First-principles data

Q: What does PBEsol on HSE06 geometries give for a Cr dopant on an Al site in wurtzite AlN (charge -1, spin 2, about C3v symmetry, nucleus: Al with 4 N at 1.85 to 1.91 Å, 3.08 Å from the atom with the most spin, mean of 3 alike)?
A: The ²⁷Al nuclear quadrupole coupling constant (NQCC) is -1.82 MHz and the Voronoi spin population of the atom is 0.006 electrons.

Q: What does HSE06 give for the Ga–vacancy complex (Ga_Al–Vac_O) in theta-Al2O3 (space group No. 12) (charge -1, spin 1/2, on the Al site with 4 O at a mean 1.77 Å and the O site with 3 Al at a mean 1.79 Å, about C1 symmetry, nucleus: Al with 5 O at 1.89 to 2.05 Å, with the most spin) (remark: the sign means little, as η is near 1)?
A: The ²⁷Al nuclear quadrupole coupling constant (NQCC) is -4.51 MHz and the η is 0.96.